First-principles data

r2SCAN+rVV10 gives C15H10Cl2O2 [P-1] a carbon 2p occupation number per atom of 2.7, an occupied C 2p band centre relative to the VBM of -5.14 eV, a hydrogen 1s occupation number per atom of 0.7, an occupied H 1s band centre relative to the VBM of -6.17 eV, an oxygen 2p occupation number per atom of 4.7 and an occupied O 2p band centre relative to the VBM of -4.32 eV.
r2SCAN predicts that orthorhombic In3Mg2Li [Cmmm] has an indium 5s occupation number per atom of 1.4, an In 5s-band center vs. EF (occupied states) of -5.40 eV, an indium 5p occupation number per atom of 2.7 and an In 5p-band center vs. EF (occupied states) of -2.83 eV.
r2SCAN gives CePdSb2 [P4/nmm] an antimony 5s occupation number per atom of 1.6, a Sb 5s-band center vs. EF (occupied states) of -9.38 eV, an antimony 5p occupation number per atom of 3.4 and a Sb 5p-band center vs. EF (occupied states) of -2.80 eV.
r2SCAN gives tetragonal Y5GeSi2 [I4/mcm] an yttrium 4d occupation number per atom of 2.1, an Y 4d-band center vs. EF (occupied states) of -1.87 eV, a germanium 4s occupation number per atom of 1.4, a Ge 4s-band center vs. EF (occupied states) of -8.46 eV, a germanium 4p occupation number per atom of 3.3 and a Ge 4p-band center vs. EF (occupied states) of -2.27 eV.
r2SCAN gives monoclinic ZnAg2SrF6 [P2_1/c] a silver 4d occupation number per atom of 10, an occupied Ag 4d band centre relative to the VBM of -0.78 eV, a zinc 3d occupation number per atom of 10, an occupied Zn 3d band centre relative to the VBM of -3.74 eV, a fluorine 2p occupation number per atom of 5.8 and an occupied F 2p band centre relative to the VBM of -3.49 eV.
r2SCAN gives triclinic Ba2O2F6 [P-1] a barium 5p occupation number per atom of 5.9, an occupied Ba 5p band centre relative to the VBM of -8.65 eV, an oxygen 2p occupation number per atom of 3.5, an occupied O 2p band centre relative to the VBM of -6.40 eV, a fluorine 2p occupation number per atom of 5.6 and an occupied F 2p band centre relative to the VBM of -1.28 eV.
r2SCAN+rVV10 predicts that monoclinic PuU2Rb3Te6 [C2/m] has a plutonium 5f occupation number per atom of 5.4, an occupied Pu 5f band centre relative to the VBM of -0.94 eV, a tellurium 5s occupation number per atom of 1.7, an occupied Te 5s band centre relative to the VBM of -10.87 eV, a tellurium 5p occupation number per atom of 4.7 and an occupied Te 5p band centre relative to the VBM of -2.53 eV.
r2SCAN predicts that rhombohedral Ca3CdC4O12 [R32] has a cadmium 4d occupation number per atom of 10, an occupied Cd 4d band centre relative to the VBM of -6.63 eV, a carbon 2p occupation number per atom of 1.4, an occupied C 2p band centre relative to the VBM of -5.79 eV, an oxygen 2p occupation number per atom of 4.9 and an occupied O 2p band centre relative to the VBM of -3.01 eV.
r2SCAN gives monoclinic Ir2Y2Si2C [C2/m] a carbon 2p occupation number per atom of 3.2 and a C 2p-band center vs. EF (occupied states) of -5.43 eV.
r2SCAN predicts that CuMn3Cr8Se16 [R3m] has a copper 3d occupation number per atom of 9.7, a Cu 3d-band center vs. EF (occupied states) of -1.90 eV, a manganese 3d occupation number per atom of 5.3, a Mn 3d-band center vs. EF (occupied states) of -3.43 eV, a chromium 3d occupation number per atom of 4.7 and a Cr 3d-band center vs. EF (occupied states) of -2.31 eV.
r2SCAN predicts that monoclinic GaInAu6Sr2 [C2/m] has a gold 5d occupation number per atom of 9.7, an Au 5d-band center vs. EF (occupied states) of -4.65 eV, an indium 5s occupation number per atom of 1.4, an In 5s-band center vs. EF (occupied states) of -5.99 eV, an indium 5p occupation number per atom of 2.7 and an In 5p-band center vs. EF (occupied states) of -3.04 eV.
r2SCAN+rVV10 predicts that monoclinic ZnHgCsCl5 [C2/c] has a chlorine 3p occupation number per atom of 5.7 and an occupied Cl 3p band centre relative to the VBM of -1.45 eV.
r2SCAN+rVV10 predicts that triclinic SnFrSe2S [P-1] has a tin 5s occupation number per atom of 1.2, an occupied Sn 5s band centre relative to the VBM of -7.74 eV, a tin 5p occupation number per atom of 2.0, a selenium 4p occupation number per atom of 4.5, an occupied Se 4p band centre relative to the VBM of -1.90 eV and a sulfur 3p occupation number per atom of 4.8.
r2SCAN predicts that rhombohedral Al2Hf5C3 [R-3m] has a hafnium 5d occupation number per atom of 2.9, an aluminum 3p occupation number per atom of 2.3, an Al 3p-band center vs. EF (occupied states) of -2.23 eV, a carbon 2p occupation number per atom of 3.3 and a C 2p-band center vs. EF (occupied states) of -3.37 eV.
r2SCAN+U+rVV10 gives NH4Fe(HCO2)Cl2 [C2/c] a nitrogen 2p occupation number per atom of 4.2, an occupied N 2p band centre relative to the VBM of -8.49 eV, a hydrogen 1s occupation number per atom of 0.5, an occupied H 1s band centre relative to the VBM of -8.26 eV, an iron 3d occupation number per atom of 6.2 and an occupied Fe 3d band centre relative to the VBM of -3.34 eV.
r2SCAN gives tetragonal Cu2Ba2TeSeF2 [P4mm] a tellurium 5p occupation number per atom of 5.1, an occupied Te 5p band centre relative to the VBM of -3.05 eV, a selenium 4p occupation number per atom of 5.1, an occupied Se 4p band centre relative to the VBM of -3.37 eV, a fluorine 2p occupation number per atom of 5.7 and an occupied F 2p band centre relative to the VBM of -5.83 eV.
r2SCAN predicts that tetragonal CuLa2Ca [P4mm] has a lanthanum 5d occupation number per atom of 2.5, a La 5d-band center vs. EF (occupied states) of -1.03 eV, a lanthanum 4f occupation number per atom of 0.1, a La 4f-band center vs. EF (occupied states) of -0.81 eV, a copper 3d occupation number per atom of 9.8 and a Cu 3d-band center vs. EF (occupied states) of -2.94 eV.
r2SCAN predicts that orthorhombic FeMn2As2 [Ibam] has a manganese 3d occupation number per atom of 5.4, a Mn 3d-band center vs. EF (occupied states) of -3.66 eV, an iron 3d occupation number per atom of 6.8, a Fe 3d-band center vs. EF (occupied states) of -3.00 eV, an arsenic 4s occupation number per atom of 1.7 and an As 4s-band center vs. EF (occupied states) of -11.66 eV.
r2SCAN gives cubic AgCu4Hf [F-43m] a hafnium 5d occupation number per atom of 3.3, a Hf 5d-band center vs. EF (occupied states) of -2.82 eV, a copper 3d occupation number per atom of 9.7, a Cu 3d-band center vs. EF (occupied states) of -3.28 eV, a silver 4d occupation number per atom of 9.7 and an Ag 4d-band center vs. EF (occupied states) of -5.39 eV.
r2SCAN predicts that tetragonal Rh3NbMg2 [P4/mmm] has a niobium 4d occupation number per atom of 4.0, a Nb 4d-band center vs. EF (occupied states) of -3.73 eV, a rhodium 4d occupation number per atom of 8.6 and a Rh 4d-band center vs. EF (occupied states) of -2.82 eV.
r2SCAN gives hexagonal TlNd2 [P6_3/mmc] a neodymium 5d occupation number per atom of 2.1, a Nd 5d-band center vs. EF (occupied states) of -1.15 eV, a thallium 6s occupation number per atom of 1.3, a Tl 6s-band center vs. EF (occupied states) of -6.56 eV, a thallium 6p occupation number per atom of 2.3 and a Tl 6p-band center vs. EF (occupied states) of -1.30 eV.
r2SCAN predicts that Pd6BAs2 [P21/c] has an arsenic 4p occupation number per atom of 3.4 and an As 4p-band center vs. EF (occupied states) of -4.69 eV.
r2SCAN predicts that SrNiSn2 [Cmcm] has a nickel 3d occupation number per atom of 9.0, a Ni 3d-band center vs. EF (occupied states) of -1.77 eV, a tin 5s occupation number per atom of 1.5, a Sn 5s-band center vs. EF (occupied states) of -7.48 eV, a tin 5p occupation number per atom of 3.1 and a Sn 5p-band center vs. EF (occupied states) of -2.57 eV.
r2SCAN gives Sc8Ru2Au [Imm2] a scandium 3d occupation number per atom of 1.9, a Sc 3d-band center vs. EF (occupied states) of -1.41 eV, a ruthenium 4d occupation number per atom of 7.6, a Ru 4d-band center vs. EF (occupied states) of -2.14 eV, a gold 5d occupation number per atom of 9.5 and an Au 5d-band center vs. EF (occupied states) of -5.24 eV.